First-principles data

[r2SCAN meta-GGA] potassium bismuth niobium oxide KBi₅Nb₄O₁₈ (No. 8) (remark: with most of the surface rearranged): elongation of the equilibrium shape = 1.075
[r2SCAN meta-GGA] V2Ru (I4/mmm): elongation of the equilibrium shape = 1, flatness of the equilibrium shape = 1, mean surface energy of the equilibrium shape = 3.12 J/m², formation energy of a 5 nm particle = -0.056 eV per atom, sphericity of the equilibrium shape = 0.97
[r2SCAN meta-GGA] vanadium molybdenum oxide VMo₂O₆ (No. 136): elongation of the equilibrium shape = 1.27, flatness of the equilibrium shape = 1, mean surface energy of the equilibrium shape = 1.06 J/m², formation energy of a 5 nm particle = -2.171 eV per atom, share of the equilibrium shape on {001} = 0.0 %
[r2SCAN meta-GGA] zirconium tin carbide Zr₃SnC (No. 63): elongation of the equilibrium shape = 1, flatness of the equilibrium shape = 1.17, share of the equilibrium shape on its main form of face = 33.1 %, mean surface energy of the equilibrium shape = 1.77 J/m², formation energy of a 5 nm particle = -0.520 eV per atom, sphericity of the equilibrium shape = 0.93
[r2SCAN meta-GGA] molybdenum arsenide Mo₂As₃ (No. 12): elongation of the equilibrium shape = 1.08, flatness of the equilibrium shape = 1.476, share of the equilibrium shape on its main form of face = 40 %, mean surface energy of the equilibrium shape = 1.03 J/m², formation energy of a 5 nm particle = -0.142 eV per atom, sphericity of the equilibrium shape = 0.85
[r²SCAN+rVV10] cadmium arsenide CdAs₄ (No. 14): elongation of the equilibrium shape = 1.06, flatness of the equilibrium shape = 1.28, share of the equilibrium shape on its main form of face = 22 %, mean surface energy of the equilibrium shape = 0.579 J/m², formation energy of a 5 nm particle = 0.038 eV per atom, sphericity of the equilibrium shape = 0.93
[r²SCAN+rVV10] intermetallic NaAg₈Al₄ (No. 139): elongation of the equilibrium shape = 1, flatness of the equilibrium shape = 1.051, share of the equilibrium shape on its main form of face = 26 %, mean surface energy of the equilibrium shape = 1.22 J/m², formation energy of a 5 nm particle = 0.091 eV per atom, sphericity of the equilibrium shape = 0.97
[r2SCAN meta-GGA] intermetallic V₃Cr₂ (No. 139): elongation of the equilibrium shape = 1.08, flatness of the equilibrium shape = 1, mean surface energy of the equilibrium shape = 2.709 J/m², formation energy of a 5 nm particle = 0.284 eV per atom, sphericity of the equilibrium shape = 0.97
[r2SCAN meta-GGA] scandium aluminum oxide Sc₄Al₂O (No. 139): elongation of the equilibrium shape = 1, flatness of the equilibrium shape = 1.53, share of the equilibrium shape on its main form of face = 35 %, mean surface energy of the equilibrium shape = 1.18 J/m², formation energy of a 5 nm particle = -0.948 eV per atom, sphericity of the equilibrium shape = 0.92
[r²SCAN+rVV10] CdZn3Se4 (P-43m): elongation of the equilibrium shape = 1, flatness of the equilibrium shape = 1, share of the equilibrium shape on its main form of face = 96 %, mean surface energy of the equilibrium shape = 0.53 J/m², formation energy of a 5 nm particle = -0.687 eV per atom, sphericity of the equilibrium shape = 0.916
[r²SCAN+rVV10] La7Ir5 (C2/m): elongation of the equilibrium shape = 1.05, flatness of the equilibrium shape = 1.1, share of the equilibrium shape on its main form of face = 25 %, mean surface energy of the equilibrium shape = 1.039 J/m², formation energy of a 5 nm particle = -0.459 eV per atom, sphericity of the equilibrium shape = 0.93
[r²SCAN+rVV10] sodium zirconium telluride NaZr₃Te₆ (No. 164): elongation of the equilibrium shape = 1, flatness of the equilibrium shape = 2.82, share of the equilibrium shape on its main form of face = 55 %, mean surface energy of the equilibrium shape = 0.35 J/m², formation energy of a 5 nm particle = -0.984 eV per atom, sphericity of the equilibrium shape = 0.77
[r2SCAN meta-GGA] gallium titanium nitride GaTi₃N₂ (No. 194): elongation of the equilibrium shape = 1.47, flatness of the equilibrium shape = 1, share of the equilibrium shape on its main form of face = 45 %, mean surface energy of the equilibrium shape = 1.94 J/m², formation energy of a 5 nm particle = -1.338 eV per atom, sphericity of the equilibrium shape = 0.92
[r2SCAN meta-GGA] intermetallic LiNb₅Ru₆ (No. 71): elongation of the equilibrium shape = 1.02, flatness of the equilibrium shape = 1.019, mean surface energy of the equilibrium shape = 2.32 J/m², formation energy of a 5 nm particle = -0.016 eV per atom, sphericity of the equilibrium shape = 0.95
[r2SCAN meta-GGA] Ti3CuO (Cmcm): elongation of the equilibrium shape = 1.07, flatness of the equilibrium shape = 1.05, share of the equilibrium shape on its main form of face = 33 %, mean surface energy of the equilibrium shape = 2.052 J/m², formation energy of a 5 nm particle = -1.037 eV per atom, sphericity of the equilibrium shape = 0.95
[r2SCAN meta-GGA] intermetallic LiPdSn₂ (No. 160): elongation of the equilibrium shape = 1, flatness of the equilibrium shape = 1.53, share of the equilibrium shape on its main form of face = 23 %, mean surface energy of the equilibrium shape = 0.636 J/m², formation energy of a 5 nm particle = -0.302 eV per atom, sphericity of the equilibrium shape = 0.92